Calculated properties

compound; symmetry; system; method; magnetic moment [μ_B/atom]
Cr2ZrS4; C2/m; (001) surface, 16.2 Å film; PBEsol; 0.84
intermetallic RuCoNiAl; -; thin (100)-oriented layer, ~7 Å thick, outermost Al replaced by Ti; PBEsol; 0.45